V_O filled by two H in amorphous In-Ga-Zn-O, In:Ga:Zn = 1:3:2 by HISS (remark: a learned potential made the glass; not checked against measurements) => standard deviation over sites of the lowest single-hop migration barrier for H moving between metal atoms, charge state 0 0.36 eV, std. dev. over sites of the lowest activation energy E<sub>a</sub> for forming H<sub>2</sub> from two metal–hydrogen bonds in one step (charge 0) 0.19 eV, standard deviation over sites of the lowest single-jump migration barrier (two metal–H to one metal–H plus OH, charge 0) 0.56 eV
interstitial H in amorphous InGaZnO4 (cooled at 3 K/ps) by HSE06 (remark: a learned potential made the glass; not checked against measurements; only 11 of 32 sites gave a value; in r2SCAN it would probably ionise first at some sites; a larger cell would probably lower r2SCAN's barrier at most sites) => site-to-site spread (SD) of the lowest single-jump barrier, metal-site H to OH, q = -1 0.47 eV
an O vacancy holding two H in amorphous In-Ga-Zn oxide (In:Ga:Zn = 2:1:3) by HSE06 (remark: a learned potential made the glass; not checked against measurements; a larger cell would probably lower r2SCAN's barrier at some sites) => standard deviation over sites of the lowest single-jump migration barrier (two metal–H to one metal–H plus OH, charge 0) 0.36 eV
O-vacancy defect in an a-In-Ga-O film composition of In:Ga = 3:1 (atomic) by HSE06 (relaxed in HSE06) (remark: a learned potential made the glass; not checked against measurements) => σ over sites of the lowest single-hop barrier for vacancy migration, charge +2 0.22 eV
one H substituting for O in amorphous In-Ga-Zn oxide (In:Ga:Zn = 2:1:2) by HSE06 (relaxed in HSE06) (remark: a learned potential made the glass; not checked against measurements; in r2SCAN it would probably ionise first at some sites) => site-to-site spread (SD) of the lowest single-jump barrier, metal-site H to OH, q = +1 0.31 eV
amorphous indium gallium oxide (In:Ga = 2:1 in atomic ratio) with interstitial hydrogen by r²SCAN (remark: a learned potential made the glass; not checked against measurements) => σ<sub>sites</sub> of the minimum single-hop proton hopping barrier to another O, q = +1 0.26 eV
interstitial H in amorphous In-Ga oxide (In:Ga = 1:5) by HSE06 (remark: a learned potential made the glass; not checked against measurements; a larger cell would probably lower r2SCAN's barrier at some sites) => site-to-site spread (SD) of the lowest single-jump barrier, metal-site H to OH, q = -1 0.31 eV
amorphous gallium zinc oxide (Ga:Zn = 1:2 in atomic ratio) with interstitial hydrogen by DD-PBE0 (remark: a learned potential made the glass; not checked against measurements; in r2SCAN it would probably ionise first at some sites; a larger cell would probably lower r2SCAN's barrier at some sites) => site-to-site spread (SD) of the lowest single-jump barrier, metal-site H to OH, q = -1 0.38 eV
an O vacancy holding two H in amorphous In-Ga-Zn oxide (In:Ga:Zn = 10:1:1) by HISS (remark: a learned potential made the glass; not checked against measurements; in r2SCAN it would probably ionise first at some sites; a larger cell would probably lower r2SCAN's barrier at most sites) => standard deviation over sites of the lowest single-jump migration barrier (two metal–H to one metal–H plus OH, charge 0) 0.50 eV
interstitial H in amorphous In-Ga-Zn oxide (In:Ga:Zn = 5:1:3) by DD-PBE0 (remark: a learned potential made the glass; not checked against measurements; in r2SCAN it would probably ionise first at some sites; a larger cell would probably lower r2SCAN's barrier at some sites) => standard deviation over sites of the lowest single-hop migration barrier for H moving between metal atoms, charge state -1 0.35 eV
an O vacancy in amorphous In2O3 by HISS (remark: a learned potential made the glass; not checked against measurements) => σ over sites of the lowest single-hop barrier for vacancy migration, charge +2 0.35 eV
an O vacancy in amorphous In-Zn oxide (In:Zn = 1:5) by DD-PBE0 (remark: a learned potential made the glass; not checked against measurements; only 5 of 24 sites gave a value; in r2SCAN it would probably ionise first at most sites; a larger cell would probably lower r2SCAN's barrier at most sites) => σ over sites of the lowest single-hop barrier for vacancy migration, charge 0 0.57 eV
hydrogen interstitial (H_i) in a-In-Ga-Zn-O with In:Ga:Zn = 1:2:1 by HISS (remark: a learned potential made the glass; not checked against measurements; only 14 of 32 sites gave a value; in r2SCAN it would probably ionise first at some sites; a larger cell would probably lower r2SCAN's barrier at some sites) => site-to-site spread (SD) of the lowest single-jump barrier, metal-site H to OH, q = -1 0.37 eV
V_O filled by two H in amorphous In-Ga-Zn-O, In:Ga:Zn = 2:3:1 by DD-PBE0 (remark: a learned potential made the glass; not checked against measurements; in r2SCAN it would probably ionise first at some sites) => standard deviation over sites of the lowest single-hop migration barrier for H moving between metal atoms, charge state 0 0.54 eV
oxygen vacancy in amorphous In–Ga–Zn–O (In:Ga:Zn = 2:1:1) by r²SCAN (remark: a learned potential made the glass; not checked against measurements) => σ over sites of the lowest single-hop barrier for vacancy migration, charge +2 0.27 eV
amorphous gallium zinc oxide (Ga:Zn = 2:1 in atomic ratio) with interstitial hydrogen by r²SCAN (remark: a learned potential made the glass; not checked against measurements) => σ<sub>sites</sub> of the minimum single-hop proton hopping barrier to another O, q = +1 0.35 eV, site-to-site spread (SD) of the lowest single-jump barrier, metal-site H to OH, q = -1 0.42 eV
O-vacancy defect in an a-Ga-Zn-O film composition of Ga:Zn = 1:1 (atomic) by DD-PBE0 (remark: a learned potential made the glass; not checked against measurements; in r2SCAN it would probably ionise first at most sites; a larger cell would probably lower r2SCAN's barrier at some sites) => σ over sites of the lowest single-hop barrier for vacancy migration, charge 0 0.55 eV
H_O defect, a single H in place of O, in a-Ga<sub>2</sub>O<sub>3</sub> by DD-PBE0 (remark: a learned potential made the glass; not checked against measurements) => site-to-site spread (SD) of the lowest single-jump barrier, metal-site H to OH, q = +1 0.35 eV, standard deviation over sites of the lowest single-hop migration barrier for H moving between metal atoms, charge state +1 0.60 eV
oxygen vacancy in amorphous In–Ga–Zn–O (In:Ga:Zn = 4:1:1) by HSE06 (remark: a learned potential made the glass; not checked against measurements) => σ over sites of the lowest single-hop barrier for vacancy migration, charge +2 0.24 eV
interstitial H in amorphous In-Ga-Zn oxide (In:Ga:Zn = 1:4:1) by HSE06 (remark: a learned potential made the glass; not checked against measurements) => σ<sub>sites</sub> of the minimum single-hop proton hopping barrier to another O, q = +1 0.25 eV
O vacancy holding one H in amorphous Ga-Zn oxide (Ga:Zn = 1:5) by HISS (remark: a learned potential made the glass; not checked against measurements) => site-to-site spread (SD) of the lowest single-jump barrier, metal-site H to OH, q = +1 0.25 eV, standard deviation over sites of the lowest single-hop migration barrier for H moving between metal atoms, charge state +1 0.67 eV
amorphous indium zinc oxide (In:Zn = 1:2 in atomic ratio) with interstitial hydrogen by DD-PBE0 (remark: a learned potential made the glass; not checked against measurements) => σ<sub>sites</sub> of the minimum single-hop proton hopping barrier to another O, q = +1 0.25 eV
hydrogen interstitial (H_i) in a-In-Ga-Zn-O with In:Ga:Zn = 4:2:3 by DD-PBE0 (remark: a learned potential made the glass; not checked against measurements) => σ<sub>sites</sub> of the minimum single-hop proton hopping barrier to another O, q = +1 0.29 eV